Calculated properties

compound; symmetry; system; method; remark; result
(101) surface of α-cristobalite SiO2 with 4.9 Q³ silanols/nm²; -; band of the antisymmetric Si-O stretch of O bonded to two Si (one mode per cell) at the reacting site after the step O-H* + SiMe3(OEt) → O-SiMe2(OEt)* + CH4, supercell cross-section 1.6 nm²; r2SCAN+rVV10; the product may have lower forms; "average bond length for the stretching mode 1.608 angstrom; bond-projected interatomic force constant in Cartesian coordinates 27.6 eV/Å²"
gaseous Cu(NH2)2I; -; -; ωB97M-V//ωB97X-D3(BJ); spin-contaminated; 2S+1 (ground state) 1
α-alumina; -; substitutional Hf on the Al site complexed with substitutional Mg on the Al site, ground-state configuration in each charge state; hybrid DFT (HSE06); "the supercell may bias an open shell's anisotropy; not checked against measurements"; "strain derivative of the defect formation energy, dE_f/dε, for biaxial tension in the (001) plane, q = +1, E_F at the VBM -345 meV/%; strain derivative of the defect formation energy for uniaxial stress along [100] (tensile strain positive), charge state +1, E_F at the VBM, minimum over defect orientations -135 meV/%; maximum strain derivative of the defect formation energy over orientations, uniaxial tension along [100], charge state +1, Fermi level at the VBM -112 meV/%"
polar orthorhombic Hf0.5Zr0.5O2 (No. 29) with 3.12% of the anions replaced by N and 1.56% of the O sites vacant to balance charge; -; (001) film, -2% biaxial strain, Hf16Zr16O61N2 SQS cell, homogeneous polarization switching via the tetragonal phase; r2SCAN+rVV10; -; "saddle-point volume per cation site 32.66 Å³; calculated band-gap energy (at the transition state) 3.9 eV"
Ti(CH3NCH2)(N(CH3)2)3 adsorbed on Si/Ti-terminated C54-TiSi2(131) (axes a < b < c); -; -; RPBE//rev-vdW-DF2; the same calculation in rev-vdW-DF2 missed its lab check; energy of formation from Ti(s), CH4(g), NH3(g) and H2(g) 7.75 eV
Rh (fcc) sigma-3 (112)[1-10] symmetric tilt grain boundary containing Hf; -; A = 0.71 nm² per solute; DFT (r2SCAN); not checked against measurements; solute segregation energy at the as-cleaved fracture surface, no redistribution to more stable sites, relative to a substitutional site in bulk Rh (negative means attraction to the surface) -0.22 eV
α-gallium nitride; -; H in an interstitial position complexed with interstitial N, total magnetization (μB): 0 for q = +2, 1 for q = +1; DFT (r2SCAN); "a lower electronic state was found; the pair isn't bound at some charges; one charge would lose its carrier to a band; such values missed their lab check"; PL band width W(0 K) for electron capture by the +2 state 0.47 eV
palladium silicide (Pd2Si); No. 189; vacancy-mediated Mg diffusion, occupying the Pd lattice site, associated with a missing Pd atom; PBEsol on r2SCAN geometries; "not checked against measurements; the whole cell distorts, so it may depend on the cell's size; activation energies built on it missed their lab check"; "E_m in the (001) plane 1.54 eV; E_m (3D), upper bound 1.74 eV; highest saddle-point energy for solute jumps, relative to the most stable solute–vacancy pair 0.68 eV"
HCl on an initially clean (110) surface of IrO2; -; coverage 0.83 per nm², reacted: split into Cl (on Ir) and H (on O), 1 Cl-H bond opened; vdW-DF2; the thin slab distorts; minimum Cl-Ir distance between adsorbate Cl and surface Ir 2.36 angstrom
hydroxylated monoclinic HfO2(-111), with 2.3 terminal OH and 2.3 bridging OH per nm²; -; "surface Hf atom (bonded to 6 O, and to N of the adsorbate; 1.5 Å below the adsorbate-free surface's top heavy atom; one of 2 alike) beside intact adsorbed Al(NMe2)3, coverage 0.76 per nm²"; PBEsol ΔSCF on r2SCAN+rVV10 geometries; "its lab check passed, but had no case like this; its calibration, in a metal, may not carry over; less sure, as electrons probably drifted into a level that the hole pulls down; less sure for a transition metal in a compound"; Hf 4f7/2 BE (vs. E_vac of the adsorbate-free surface, one-point calibration to experiment) 21.00 eV
amorphous In-Zn-O with In:Zn = 5:1; -; "In atom (bonded to 5 O; to 6 O without the defect; 2.80 Å from the defect) at an O vacancy holding one H (charge -1; as H on metal; the missing O was bonded to 4 In; nearest metals In at 1.9 Å, In at 2.0 Å, In at 2.3 Å, In at 2.9 Å and Zn at 3.7 Å)"; DFT (r2SCAN); "such values missed their lab check, which had only other elements; a learned potential made the glass; it may ionize in a larger cell; metals trap two of the electrons, and in HSE06 such forms are almost never as stable as charge +1"; "¹¹⁵In quadrupole coupling C_Q (eQV_zz/h) 222 MHz; asymmetry parameter η of the electric field gradient tensor 0.50"
the second intermediate in the aqueous cleavage of the Si-Ge bond of Si(GeH3)(OH)2-GeH3 (a cluster model of SiGe) by OH⁻; -; "1 further explicit water, etchant at 1 mol/L, associative path; at this point: with the bond broken and a new group on the center"; B3LYP-D4/C-PCM; -; length of the Si–Ge bond to the leaving group 4.128 angstrom
uncoated RuO2(110) substrate; -; ordered monolayer of the phosphonic acid C4H11O3P (R-PO(OH)2 → RPO3H* + H*, R = butyl, H* on a surface anion), 1-molecule cell, 2.55 molecules/nm²; BEEF-vdW on rev-vdW-DF2 geometries; "this kind of calculation missed its lab check; r2SCAN+rVV10's magnetism here may be an artefact; such changes were mostly too negative; without spin, though the layer may be magnetic"; work-function modification Δϕ due to the coating -0.65 eV
V_Ga near the interface of SiO2 on polar GaN surfaces; -; in GaN, 3.3 Å from interface 1 (GaN (0001), Ga face, against SiO2), 4 N neighbours; hybrid DFT (HSE06); "one site in one model; not converged with the cell's size; this method missed its lab check"; "(-1/-2) charge transition level above the VBM of GaN 1.66 eV; depth of the (-1/-2) level below the GaN conduction band minimum 1.55 eV; E(-1/-2) − E_V, with E_V of amorphous SiO2 2.68 eV; thermodynamic transition level (-1/-2), energy below the conduction band minimum of amorphous SiO2 4.79 eV; (-2/-3) charge transition level above the VBM of GaN 2.19 eV; depth of the (-2/-3) level below the GaN conduction band minimum 1.02 eV"
iron monoaluminide (FeAl); No. 221; (111) slab, stepped cleavage, slab 16.4 Å thick, in-plane lattice vectors of 4.02 and 6.96 Å, top iron atom; DFT (r2SCAN); a lower, probably false magnetic state was set aside; "Bader effective charge Q -1.12 e; closest Fe-Al contact 2.19 angstrom"
amorphous In-Ga-Zn-O (In:Ga:Zn = 10:1:1); -; "O atom (of a hydroxyl; neighbours Zn at 1.93 Å (which has 5 O), In at 2.08 Å (6 O); H at 0.996 Å; 1.0 Å from the defect) at interstitial H (charge +1; as a hydroxyl; nearest metals In at 2.6 Å, In at 2.6 Å, Zn at 2.7 Å, In at 2.8 Å and In at 3.3 Å)"; LAK with a full core hole on r2SCAN geometries; "such values missed their lab check; a learned potential made the glass"; "ΔE_onset (O K-edge XAS, relative to the same atom without the defect) 2.21 eV; O K-edge XANES centroid shift (same atom, with defect minus without) 1.61 eV"
interstitial O near the interface of amorphous HfO2 on amorphous In3GaZn2O8; -; 4.3 Å into the amorphous In3GaZn2O8 from interface 2, bonded to 2 In + 2 Zn at charge +2, bonded to 3 In + 1 Zn at charge -2; TASK; "one site in one model; the glass itself may hold the carrier; includes a wider rearrangement of the stack; the defect moves or rebonds away from this site; not converged with the cell's size; the same calculation in HSE06 missed its lab check"; E(+1/-2) − E_V, with E_V of amorphous In3GaZn2O8 0.40 eV
amorphous GeSe2; -; reaction Se-Se + H2 → Se-H + H-Se of one molecule with one Se-Se bond, at one 2.35 Å bond picked as typical, with the attacked Se bonded to 1 Se and 1 Ge, and the leaving Se to 1 Se and 1 Ge at an angle of 94° to the bond; r2SCAN+rVV10; "this method missed its lab check on reaction energies; a learned potential made the glass"; "Gibbs free energy of reaction at 25 °C with each gas at 1 bar 0.27 eV; Gibbs free energy of reaction at 400 °C with each gas at 1 bar 0.67 eV; Gibbs free energy of reaction at 900 °C with each gas at 1 bar 1.20 eV"
initially pristine (10-10) surface of β-Si3N4 in which 4.5 nitrogen atoms per nm² have each been exchanged for 3 Br; -; reaction N(surface) + 3 HBr(g) → 3 Br(surface) + NH3(g), 1.32 nm^2 surface supercell; RPBE//r2SCAN+rVV10; "not checked against measurements; a rebuilt layer, which a real surface needn't reach"; "integral reaction energy at this coverage, averaged from zero coverage -3.04 eV; avg. reaction energy, initial coverage 3.0 nm⁻², final coverage as stated -2.10 eV"
wurtzite aluminum nitride; No. 186; substitutional B on the Al site complexed with substitutional Mg on the Al site, charge -1, C1 symmetry, atom: the defect's B, with 4 N as neighbours; DFT (r2SCAN); -; "highest local vibrational mode (LVM) frequency with only this atom allowed to move 694 cm^-1; single-atom vibrational frequency along the axis of intermediate stiffness with all other atoms frozen 593 cm^-1; lowest vibrational wavenumber from the single-atom partial Hessian (all other atoms frozen) 562 cm^-1"
o-HfO2 (Pca2_1) anion-codoped with N (3.12% of the anion sites) and H (3.12% of the anion sites); -; Hf32O60N2H2 supercell, zero stress; hybrid DFT (HSE06); not checked against measurements; "Hill-averaged bulk modulus 222 GPa; G_VRH 116 GPa"
GaAl3P4; No. 215; substitutional F on the P site, alloy with an ordered atomic arrangement; DD-RSH-CAM; a charge may not be stable; "ε(0/2-) − E_v 2.41 eV; E_c − ε(0/2-) 0.05 eV"
initially bare Ta(110), after adsorbing 13.0 Cl per nm²; -; removal of one surface atom as TaCl3(g), 0.92 nm² cell; r2SCAN+rVV10; "not checked against measurements; an upper bound"; ΔE_removal at the most favorable site found, with any ligands drawn from the surface 2.74 eV
amorphous InGaZnO4 with 6.9 OH per nm²; -; "surface O atom (bonded to Ga, and to Hf of the adsorbate; 0.3 Å below the adsorbate-free surface's top heavy atom) beside the adsorbed product of the step O-H* + O-Hf(NEtMe)3* → (O)2Hf(NEtMe)2* + HNEtMe (earlier: Hf(NEtMe)4 binds at O-H and loses NEtMe as HNEtMe), coverage 0.86 per nm²"; r2SCAN ΔSCF on r2SCAN+rVV10 geometries; "its lab check passed, but had no case like this; one small patch, and a learned potential made the glass; the surface is metastable, as it has a lower form; the product may have lower forms"; "O 1s BE (vs. E_vac of the adsorbate-free surface, one-point calibration to experiment) 534.46 eV; O 1s relative binding energy (substrate line set to zero) -0.09 eV; ΔBE_initial(O 1s) vs. substrate peak -0.39 eV; screening component of the substrate-referenced oxygen 1s binding-energy shift 0.30 eV"
CH2CO* dissociation to CHCO* + H* at the (111) surface of copper; -; -; optB88-vdW//rev-vdW-DF2; not checked against measurements; ΔE_r (each adsorbed species calculated separately) -0.03 eV
4H-silicon carbide; No. 186; substitutional Cl on the C site complexed with substitutional P on the Si site, ground-state configuration in each charge state; hybrid DFT (HSE06); "its two charges lie on unlike sites or axes; a charge isn't stable at this strain; not checked against measurements"; (+2/+1) charge transition level above the VBM at +2% biaxial strain in the (001) plane 2.327 eV
titanium diboride (TiB2); No. 191; vacancy-mediated Bi diffusion, occupying the Ti lattice site, associated with a missing Ti atom; PBEsol on r2SCAN geometries; "not checked against measurements; may not be converged with the cell's size"; solute–vacancy binding energy (positive = attractive) 0.83 eV
aqueous-phase reaction Ge(SiH3)2(OH)-GeH3 + HF2⁻ (Ge–Ge cleavage, SiGe cluster model); -; direct reaction in 1 M etchant without forming an adduct, 3 extra explicit solvent waters; r2SCAN-D4/SMD//B3LYP-D4; "this method missed its lab check; the vibrations don't confirm a saddle"; free energy of TS1 (forming Ge-F, breaking Ge-Ge) relative to isolated reactants at 25 °C 121.9 kJ mol⁻¹
an O vacancy near the interface of SiO2 on the polar faces of Al0.25Ga0.75N; -; 5.9 Å into the amorphous SiO2 from interface 1, the metal face, (0001), of Al0.25Ga0.75N against SiO2, total charge 0, reaction: among the atoms of Si-Si + a free H atom, a step that forms Si-H; DFT (r2SCAN); "one path at one site in one model; a more direct path may be much lower; a doubtful saddle; no saddle lies above both ends; not checked against measurements"; E_TS − E_FS 3.13 eV
the reaction AlH(CH2CHCH2)* → AlH* + CH2CHCH2* on Al-terminated NiAl(100); -; -; rev-vdW-DF2; this method puts whole depositions too far uphill; ΔE_r (each adsorbed species calculated separately) -0.72 eV
monoclinic zirconia; No. 14; substitutional Ga on the Zr site complexed with substitutional Hf on the Zr site, charge 0, spin 1/2, about C1 symmetry, nucleus: Zr with 7 O at 2.03 to 2.28 Å, 2.28 Å from the atom with the most spin; hybrid DFT (HSE06); "a lower, rearranged state exists; the isotropic part is numerically unsure by about 3 MHz; the isotropic part lacks core polarization"; "smallest-magnitude principal value of the ⁹¹Zr hyperfine tensor 8.87 MHz; A(⁹¹Zr) principal value (middle in magnitude) 9.39 MHz; A(⁹¹Zr) principal value (largest in magnitude) 11.0 MHz"
reaction Co(iPr-dad)2* → Co(CH3CH(CH3)NCHCNCH(CH3)CH3)(iPr-dad)* + H* on Si-terminated CoSi2(111) precovered with 0.7 iPr-dad per nm²; -; 1.49 nm² cell, iPr-dad: 1,4-diisopropyl-1,4-diazabutadiene; r2SCAN+rVV10//rev-vdW-DF2; the same calculation in rev-vdW-DF2 missed its lab check on clean surfaces' barriers; "forward barrier E_a,fwd, referenced to the adsorbed reactant 1.26 eV; ΔE_a,app (covered − clean), with gas-phase reference states 0.43 eV"